Simulation summary

B2GP-PLYP-D3(BJ)//ωB97X-D3(BJ) run on gas-phase dissociative electron attachment e⁻ + YCp2Br → YCp2 + Br⁻ (remark: not checked against measurements) finished: minimum energy thermochemically required for the reaction at 0 K = 1.76 eV
CCSD(T)//ωB97X-D3(BJ) run on gas-phase dissociative electron attachment e⁻ + FeCpCl → FeCl + Cp⁻ (remark: not checked against measurements; a ground state's spin is unsure) finished: minimum energy thermochemically required for the reaction at 0 K = 2.21 eV
B2GP-PLYP-D3(BJ)//ωB97X-D3(BJ) run on the gas-phase ion-pair formation e⁻ + Ge(NMe2) → Ge⁻ + NMe2⁺ (rearranged) + e⁻ (remark: not checked against measurements) finished: minimum energy thermochemically required for the reaction at 0 K = 7.84 eV
PBE0-D3(BJ)//ωB97X-D3(BJ) run on gas-phase dissociative ionization e⁻ + GeH3(NMe2) → GeH3 + NMe2⁺ (rearranged) + 2 e⁻ (remark: not checked against measurements) finished: minimum energy thermochemically required for the reaction at 0 K = 8.76 eV